DFT results

CoSc6Se5 [C2/m] by r2SCAN → formation energy per atom -1.58 eV per atom
K2CrPu2Se6 [C2/m] by r2SCAN+rVV10 → formation energy per atom -1.48 eV per atom